Computed values

r2SCAN+D3(BJ) predicts that As(Se) (site 1 of 7) in Cd5Zn2Se7 in Cm, #8 (1 in 21) has a calculated largest energy gap near the Fermi level of 0.810 eV and a calculated energy separation between the highest filled and lowest empty states of 0.000 eV.
r2SCAN+SOC gives Ta(Nb) in NbSn5 in Pmma, #51 (1 in 4) a density of electronic states g(E) within roughly 0.4 eV on either side of the Fermi level of 0.430 states/eV per atom.
LDA predicts that a neutral K vacancy in RbKAuSb in P21/m (32-atom cell, from the pure elements) (remark: doubtful: it includes the strain energy of another functional's geometry) has an E_form of 1.66 eV.
PET-OMAD-S (machine-learned potential) predicts that CdHg3Mg4S2Se6 in Cm, #8 has a bulk elastic modulus of 50 GPa.
LDA predicts that RhNbSe2Te2 in Pm, #6 has a density of electronic states g(E) within roughly 0.2 eV on either side of the Fermi level of 0.200 states/eV per atom.
r²SCAN gives the (11-20) surface of HfZr2S6 in P-3m1 (7.0 Å film) an electron affinity χ of 4.73 eV.
r²SCAN predicts that a (11-20)-oriented BaAgZn2 surface in R-3m, #166 (9.0 Å film) has an E_surf of 0.68 J/m2.
HSEsol predicts that a (100)-oriented TaNbSn surface in I4mm, #107 (12.3 Å film) has a calculated band gap Eg of 0.00 eV.
SevenNet-0 (machine-learned potential) predicts that VMoIr10 in Imm2, #44 has a mean atomic volume of 14.5 A^3/atom.
HSE06 gives Zr4Ag3AuZn8 in Imm2 a formation energy from the elements of -0.24 eV per atom.
PBEsol predicts that Mg(V) in VSe (vanadium monoselenide) in Cmcm, #63 (1 in 16) has a total spin magnetic moment of the cell of 3 Bohr magnetons and a maximum local spin moment of 2.154 Bohr magnetons.
HSE06 predicts that Ca3FeN3 in Cmcm has a net spin moment of 0.43 Bohr magnetons per atom.
WC predicts that ZrSnSe4 in C2/m, #12 has a density of electronic states g(E) within roughly 0.2 eV on either side of the Fermi level of 0.272 states/eV per atom.
HSE06 gives MgZn7O8 in I-42m, #121 a calculated largest energy gap near the Fermi level of 2.698 eV and a calculated energy separation between the highest filled and lowest empty states of 2.698 eV.
PBEsol predicts that a neutral Fe-on-Sb antisite in Hf2FePtSb2 in I-42d (24-atom cell) has a calculated energy separation between the highest filled and lowest empty states of 0.000 eV.
r²SCAN predicts that TaMnRh6 in P4/mmm has a mean atomic volume of 14.2 A^3/atom.
r²SCAN predicts that the (001) surface of NdTiGe in P4/nmm (7.8 Å film) has an E_surf of 0.58 J/m2.
r²SCAN predicts that neutral As(Al) (site 2 of 4) in Al3P2As in P-4m2, #115 (48-atom cell) has an avg. 1NN radial relaxation around the defect (+ outward, − inward) of 0.128 Å and a maximum displacement of a host atom from its unrelaxed position of 0.131 Å.
PBEsol gives Cd(In) in pyrochlore-type indium disilicate (1 in 8) an energy of substitution of 2.37 eV.
HSE06 gives a (11-20)-oriented RbKCd2As2 surface in P-3m1, #164 (9.0 Å film) an ionization potential (IP) of 4.11 eV.
PBEsol+DMFT predicts that Zr2Ti2C3 in C2/m, #12 has a maximum long-time d-shell magnetic moment in the paramagnetic phase of 0.099 Bohr magnetons, a highest instantaneous on-site magnetic moment of the d electrons of 1.514 Bohr magnetons and a quasi-particle mass in units of the bare band mass of 1.071.
PBEsol gives a (010)-oriented MgCd5Te6 surface in Cm, #8 (20.6 Å film) an E_surf of 0.27 J/m2.
HSE06 gives Sr3Li2AuSn3 in R32, #155 (remark: doubtful: the cell and its end members may not have kept one structure) an E_mix (ref. SrLiSn and SrAuSn, both P-6m2) of 10.64 meV/atom.
r2SCAN+D3(BJ) predicts that a (11-20)-oriented V4GaGeC2 surface in P-6m2, #187 (4.4 Å film) has a density of electronic states g(E) within roughly 0.2 eV on either side of the Fermi level of 0.362 states/eV per atom.